Calculated properties

A Cl atom (bonded to Cl, and to O and Hf of the surface) of intact adsorbed Cl2 on clean m-HfO2(001) (coverage 0.95 per nm²) was studied in HSE06 ΔSCF on r²SCAN+rVV10 geometries (remark: not checked against measurements; the surface is metastable, as it has a lower form; partly dissociated, with a bond stretched by over 18%; at best metastable, as a reacted form is lower; a bond of the surface opens; less sure, as electrons probably drifted into a level that the hole pulls down), where its Cl 2p3/2 BE shift (reference: Cl attached to Cl in Cl2 vapor) equals -1.06 eV.
A Cl atom (bonded to Al) of intact adsorbed AlCl3 on clean W(110) (coverage 0.88 per nm²) was studied in r²SCAN ΔSCF on r²SCAN+rVV10 geometries (remark: not checked against measurements; at best metastable, as a reacted form is lower; a charge-transfer final state, so the main line may lie higher), where its ΔBE(Cl 2p3/2) vs. Cl bonded to Al in AlCl3(g) (adsorbate-free surface work function Φ added) equals -2.97 eV and its Cl 2p3/2 BE shift due to final-state effects, referenced to Cl bound to Al in AlCl3 vapor (WF of the adsorbate-free surface added to the BE) equals -2.14 eV.
A Cl atom (bonded to 2 Ga of the surface) of reacted BCl3 (split into BCl2 (on Ga and O) and Cl (on Ga)) on beta-Ga2O3 (010) (clean surface) (coverage 0.73 per nm²) was studied in PBEsol ΔSCF on r²SCAN+rVV10 geometries (remark: not checked against measurements; the surface is metastable, as it has a lower form; other products may be lower), where its ΔBE(Cl 2p3/2) vs. Cl bonded to B in BCl3(g) equals -1.68 eV.
Within PBEsol ΔSCF on r²SCAN+rVV10 geometries, a Cl atom (bonded to Nb, and to Rh of the surface; one of 2 alike) of intact adsorbed NbCl5 on bare Rh(111) (coverage 1.01 per nm²) (remark: not checked against measurements; at best metastable, as a reacted form is lower) is found to have a ΔE_B(Cl 2p3/2) + Φ(adsorbate-free surface), relative to the average over 5 Cl bonded to Nb in gaseous NbCl5 of -1.92 eV.
Within PBEsol ΔSCF on r²SCAN+rVV10 geometries, a Cl atom (bonded to Si; one of 2 alike) of intact adsorbed SiMeCl3 on Ir(111)-(2×2)-O (θ = 1/4, fcc sites) (coverage 0.98 per nm²) (remark: not checked against measurements; at best metastable, as a reacted form is lower; the hole is probably overscreened in this small cell; a charge-transfer final state, so the main line may lie higher) is found to have a core-level Cl 2p3/2 binding-energy shift (relative to Cl bonded to Si in gaseous SiMeCl3, after adding the adsorbate-free surface's work function) of -0.57 eV.
Within PBEsol ΔSCF on r²SCAN+rVV10 geometries, a Cl atom (bonded to Ta; Cl-Ta 2.31 Å; one of 4 alike) of intact adsorbed TaCl5 on α-quartz SiO2(0001) with 9.7 geminal silanols per nm² (coverage 0.70 per nm²) (remark: not checked against measurements) is found to have a core-level Cl 2p3/2 binding-energy shift relative to Cl bonded to Ta in gaseous TaCl5, a mean over 5 such atoms of -1.24 eV.
A Cl atom (bonded to 3 Cu of the surface) of the adsorbed product of the step AlCl3 → AlCl2* + Cl* on clean Cu(111) (coverage 1.14 per nm²) was studied in RPBE ΔSCF on r²SCAN+rVV10 geometries (remark: not checked against measurements; the product may have lower forms), where its ΔBE(Cl 2p3/2) vs. Cl bonded to Al in AlCl3(g) (adsorbate-free surface work function Φ added) equals -3.36 eV.
Within PBEsol ΔSCF on r²SCAN+rVV10 geometries, a Cl atom (bonded to H, and to Al of the surface; donating an H bond to F) of intact adsorbed HCl on AlN(0001) with 0.75 F per top-layer Al atom (coverage 1.00 per nm²) (remark: not checked against measurements; the slab has an unscreened polarization field; at best metastable, as a reacted form is lower; a bond of the surface opens) is found to have a ΔBE(Cl 2p3/2) vs. Cl bonded to H in HCl(g) of -0.80 eV.
Within PBEsol ΔSCF on r²SCAN+rVV10 geometries, a Cl atom (in Cl3Zr; bonded to Zr; one of 3 alike) of reacted ZrCl4 (split into Cl3HOZr (with OH from the slab, on O) and Cl (on Ge)) on (2×1)-reconstructed Ge(100) surface with one Ge–OH and one Ge–H per dimer, all Ge–OH on the same side of the row (coverage 0.78 per nm²) (remark: not checked against measurements; other products may be lower) is found to have a ΔBE(Cl 2p3/2) vs. Cl bonded to Zr in ZrCl4(g) of -2.45 eV.
Within RPBE ΔSCF on r²SCAN+rVV10 geometries, a Cl atom (bonded to Al, and to Si of the surface) of intact adsorbed AlMeCl2 on pristine (010) facet of Pnma NiSi (smallest lattice constant b) (coverage 0.89 per nm²) (remark: not checked against measurements; the thin slab distorts; the surface is metastable, as it has a lower form; at best metastable, as a reacted form is lower) is found to have a core-level Cl 2p3/2 binding-energy shift (relative to Cl bonded to Al in gaseous AlMeCl2, after adding the adsorbate-free surface's work function) of -1.81 eV.
A Cl atom (in Cl2MoO; bonded to Mo, and to Ti of the surface; Cl-Mo 2.41 Å, Cl-surface Ti 2.46 Å) of reacted MoOCl4 (split into Cl2Mo (on Si and Ti), O (on Si and Ti) and 2 × Cl (on Ti)) on bare C54-phase TiSi2(001) (coverage 0.64 per nm²) was studied in RPBE ΔSCF on r²SCAN+rVV10 geometries (remark: not checked against measurements; the thin slab distorts; the surface is metastable, as it has a lower form; other products may be lower), where its ΔBE(Cl 2p3/2) vs. Cl bonded to Mo in MoOCl4(g) (adsorbate-free surface work function Φ added) equals -3.04 eV.
A Cl atom (bonded to Zr of the surface) of reacted SiMe3Cl (split into C3H9Si (on O) and Cl (on Zr)) on fluorinated monoclinic ZrO2(001) with 7.5 × 10¹⁴ bridging F atoms/cm² (coverage 0.93 per nm²) was studied in r²SCAN ΔSCF on r²SCAN+rVV10 geometries (remark: not checked against measurements; other products may be lower), where its Cl 2p3/2 binding energy minus that of Cl bonded to Si in gaseous SiMe3Cl equals -1.88 eV, its initial-state part of the Cl 2p3/2 shift (relative to Cl bonded to Si in gaseous SiMe3Cl) equals -0.25 eV and its final-state (screening) part of the Cl 2p3/2 shift (relative to Cl bonded to Si in gaseous SiMe3Cl) equals -1.63 eV.
Within r²SCAN ΔSCF on r²SCAN+rVV10 geometries, a Cl atom (bonded to O of the surface) of reacted Cl2 (split into Cl (on O) and Cl (on In)) on pristine bixbyite-type In2O3(111) (coverage 0.56 per nm²) (remark: not checked against measurements; other products may be lower; less sure, as electrons probably drifted into a level that the hole pulls down) is found to have a Cl 2p3/2 BE shift (reference: Cl attached to Cl in Cl2 vapor) of -2.48 eV and a screening contribution to the Cl 2p3/2 binding energy shift vs. Cl bonded to Cl in gaseous Cl2 of -2.02 eV.
Within HSE06 ΔSCF on r²SCAN+rVV10 geometries, a Cl atom (in Cl3Ti; bonded to Ti; one of 3 alike) of the adsorbed product of the step O-H* + TiCl4 → O-TiCl3* + HCl on hydroxylated wurtzite ZnO(10-10), with 3.0 terminal OH, 3.0 bridging OH and 3.0 H2O per nm² (coverage 0.75 per nm²) (remark: not checked against measurements; the product may have lower forms) is found to have a ΔBE(Cl 2p3/2) vs. Cl bonded to Ti in TiCl4(g) of -3.47 eV.
A Cl atom (in Cl3Ti; bonded to Ti; accepting 2 H bonds from O) of the adsorbed product of the step O-H* + TiCl4 → O-TiCl3* + HCl on hydroxylated rutile SnO2(110), with 4.7 terminal OH and 4.7 bridging OH per nm² (coverage 0.78 per nm²) was studied in PBEsol ΔSCF on r²SCAN+rVV10 geometries (remark: not checked against measurements; the product may have lower forms), where its ΔBE(Cl 2p3/2) vs. Cl bonded to Ti in TiCl4(g) equals -2.33 eV.
A Cl atom (bonded to Si of the surface) of reacted GeCl4 (split into Cl3Ge (on Si) and Cl (on Si)) on (2×1)-reconstructed Si(100) surface with one Si–OH and one Si–H per dimer, all Si–OH on the same side of the row (coverage 0.85 per nm²) was studied in r²SCAN ΔSCF on r²SCAN+rVV10 geometries (remark: not checked against measurements; the surface is metastable, as it has a lower form; includes a rearrangement of the slab; other products may be lower), where its ΔBE(Cl 2p3/2) vs. Cl bonded to Ge in GeCl4(g) equals -2.82 eV, its initial-state component of the Cl 2p3/2 binding energy shift with respect to Cl bound to Ge in gaseous GeCl4 equals -1.06 eV and its electronic relaxation part of the chlorine 2p3/2 XPS shift, referenced to Cl attached to Ge in GeCl4 vapour equals -1.76 eV.
A Cl atom (in Cl4Ta; bonded to Ta) of reacted TaCl5 (split into Cl4Ta (on In and O) and Cl (on Ga)) on amorphous InGaZnO4 with a surface OH density of 6.9 nm⁻² (coverage 0.86 per nm²) was studied in HSE06 ΔSCF on r²SCAN+rVV10 geometries (remark: not checked against measurements; one small patch, and a learned potential made the glass; the surface is metastable, as it has a lower form; other products may be lower), where its core-level Cl 2p3/2 binding-energy shift relative to Cl bonded to Ta in gaseous TaCl5, a mean over 5 such atoms equals -2.96 eV.
Within PBEsol ΔSCF on r²SCAN+rVV10 geometries, a Cl atom (in Cl3Si; bonded to Si; one of 3 alike) of reacted SiCl4 (split into Cl3Si (on As) and Cl (on Ga)) on pristine In0.5Ga0.5As (110) facet (coverage 0.69 per nm²) (remark: not checked against measurements; the alloy is an ordered stand-in; other products may be lower) is found to have a ΔBE(Cl 2p3/2) vs. Cl bonded to Si in SiCl4(g) of -1.90 eV.
A Cl atom (in Cl4W; bonded to W; one of 2 alike) of the adsorbed product of the step WCl5 → WCl4* + Cl* on clean Al(111) (coverage 0.91 per nm²) was studied in r²SCAN ΔSCF on r²SCAN+rVV10 geometries (remark: not checked against measurements; the product may have lower forms), where its ΔBE(Cl 2p3/2) vs. Cl bonded to H in HCl(g) (adsorbate-free surface work function Φ added) equals -5.18 eV, its Cl 2p3/2 BE shift, initial-state part (adsorbate-free surface WF added, reference: Cl bonded to H in gas-phase HCl) equals -1.07 eV and its Cl 2p3/2 BE shift due to final-state effects, referenced to Cl bound to H in HCl vapor (WF of the adsorbate-free surface added to the BE) equals -4.11 eV.
Within r²SCAN ΔSCF on r²SCAN+rVV10 geometries, a Cl atom (bonded to Ti; one of 2 alike) of intact adsorbed TiCl4 on pristine GaAs (110) facet (coverage 0.74 per nm²) (remark: not checked against measurements) is found to have a ΔBE(Cl 2p3/2) vs. Cl bonded to Ti in TiCl4(g) of -2.76 eV, an initial-state component of the Cl 2p3/2 binding energy shift with respect to Cl bound to Ti in gaseous TiCl4 of -0.91 eV and an electronic relaxation part of the chlorine 2p3/2 XPS shift, referenced to Cl attached to Ti in TiCl4 vapour of -1.85 eV.
A Cl atom (bonded to Hf; one of 4 alike) of intact adsorbed HfCl4 on β-Si3N4(0001) with 6.0 Si-H and 6.0 NH per nm² (coverage 0.67 per nm²) was studied in HSE06 ΔSCF on r²SCAN+rVV10 geometries (remark: not checked against measurements), where its ΔBE(Cl 2p3/2) vs. Cl bonded to Hf in HfCl4(g) equals -1.77 eV.
Within HSE06 ΔSCF on r²SCAN+rVV10 geometries, a Cl atom (in Cl3Ti; bonded to Ti; accepting an H bond from O; Cl-Ti 2.46 Å) of the adsorbed product of the step O-H* + TiCl4 → O-TiCl3* + HCl on MgO(111) (hydroxylated, bridging OH: 13.1 nm⁻²) (coverage 1.09 per nm²) (remark: not checked against measurements; the product may have lower forms) is found to have a ΔBE(Cl 2p3/2) vs. Cl bonded to Ti in TiCl4(g) of -5.54 eV.
A Cl atom (bonded to P and In of the surface) of reacted ClF3 (split into Cl (on In and P), 2 × F (on In) and F (on P)) on pristine InP (110) facet (coverage 0.68 per nm²) was studied in r²SCAN ΔSCF on r²SCAN+rVV10 geometries (remark: not checked against measurements; other products may be lower), where its Cl 2p3/2 binding energy shift relative to Cl bonded to 3 F in gas-phase ClF3 equals -7.88 eV, its Cl 2p3/2 CLS in the initial-state approximation, relative to Cl bonded to 3 F in an isolated ClF3 molecule equals -4.97 eV and its screening term in ΔE_B(Cl 2p3/2) relative to Cl bound to 3 F in ClF3(g) equals -2.91 eV.
A Cl atom (bonded to Al of the surface; accepting 2 H bonds from O) of reacted SiH2Cl2 (split into ClH2Si (on O) and Cl (on Al)) on OH-terminated α-Al2O3(1-102) with terminal and bridging OH densities of 4.1 and 4.1 nm⁻², respectively (coverage 0.82 per nm²) was studied in HSE06 ΔSCF on r²SCAN+rVV10 geometries (remark: not checked against measurements; other products may be lower), where its ΔBE(Cl 2p3/2) vs. Cl bonded to Si in SiH2Cl2(g) equals -2.58 eV.
A Cl atom (bonded to 3 Pd of the surface) of the adsorbed product of the step MoCl5 → MoCl4* + Cl* on clean Pd(111) (coverage 0.95 per nm²) was studied in r²SCAN ΔSCF on r²SCAN+rVV10 geometries (remark: not checked against measurements; may be in another magnetic state; the product may have lower forms), where its ΔBE(Cl 2p3/2) vs. Cl bonded to H in HCl(g) (adsorbate-free surface work function Φ added) equals -4.18 eV, its Cl 2p3/2 BE shift, initial-state part (adsorbate-free surface WF added, reference: Cl bonded to H in gas-phase HCl) equals 0.57 eV and its Cl 2p3/2 BE shift due to final-state effects, referenced to Cl bound to H in HCl vapor (WF of the adsorbate-free surface added to the BE) equals -4.75 eV.
A Cl atom (bonded to Hf, and to Zn of the surface; one of 2 alike) of intact adsorbed HfCl4 on bare zinc-blende ZnS(110) (coverage 0.82 per nm²) was studied in HSE06 ΔSCF on r²SCAN+rVV10 geometries (remark: not checked against measurements), where its ΔBE(Cl 2p3/2) vs. Cl bonded to Hf in HfCl4(g) equals -1.80 eV.
Within PBEsol ΔSCF on r²SCAN+rVV10 geometries, a Cl atom (bonded to Ta; one of 4 alike) of intact adsorbed TaCl5 on (111) face of TiN with a full O adlayer, one-third H-capped, occupying the positions of the missing next N layer (coverage 1.08 per nm²) (remark: not checked against measurements; an idealized termination; a bond of the surface opens) is found to have a ΔE_B(Cl 2p3/2) + Φ(adsorbate-free surface), relative to the average over 5 Cl bonded to Ta in gaseous TaCl5 of -3.52 eV.
Within HSE06 ΔSCF on r²SCAN+rVV10 geometries, a Cl atom (in ClH2Si; bonded to Si) of the adsorbed product of the step O-H* + SiH2Cl2 → O-SiH2Cl* + HCl on hydroxylated anatase TiO2(001) surface (4.7 terminal OH/nm²) (coverage 0.78 per nm²) (remark: not checked against measurements; the real surface's full reconstruction is left out; the product may have lower forms) is found to have a ΔBE(Cl 2p3/2) vs. Cl bonded to Si in SiH2Cl2(g) of -1.32 eV.
Within PBEsol ΔSCF on r²SCAN+rVV10 geometries, a Cl atom (in BCl2; bonded to B; one of 2 alike) of reacted BCl3 (split into BCl2 (on Ge) and Cl (on Si)) on bare Si0.5Ge0.5(100), with buckled dimers (p(2×2)) (coverage 0.82 per nm²) (remark: not checked against measurements; one random arrangement of the alloy; other products may be lower) is found to have a ΔBE(Cl 2p3/2) vs. Cl bonded to B in BCl3(g) of -1.95 eV.
Within r²SCAN ΔSCF on r²SCAN+rVV10 geometries, a Cl atom (bonded to Mo) of intact adsorbed MoCl5 on clean Si-Co-Si trilayer-terminated CoSi2(111) (coverage 0.91 per nm²) (remark: not checked against measurements; at best metastable, as a reacted form is lower; a charge-transfer final state, so the main line may lie higher) is found to have a ΔBE(Cl 2p3/2) vs. Cl bonded to H in HCl(g) (adsorbate-free surface work function Φ added) of -4.86 eV and a Cl 2p3/2 BE shift due to final-state effects, referenced to Cl bound to H in HCl vapor (WF of the adsorbate-free surface added to the BE) of -3.90 eV.
Within RPBE ΔSCF on r²SCAN+rVV10 geometries, a Cl atom (in Cl3Ta; bonded to Ta; accepting an H bond from N; Cl-Ta 2.39 Å; one of 2 alike) of the adsorbed product of the step N-TaCl4* + H → N-TaCl3* + HCl (earlier: TaCl5 binds at N-H and loses Cl as HCl) on θ-TaN(0001), with a full layer of NH in the places of the next N (coverage 1.12 per nm²) (remark: not checked against measurements; an idealized termination; the program warned about the relaxation's electronic state; the slab is probably too thin, so it may be 0.4 eV off; the product may have lower forms) is found to have a ΔE_B(Cl 2p3/2) + Φ(adsorbate-free surface), relative to the average over 5 Cl bonded to Ta in gaseous TaCl5 of -5.09 eV.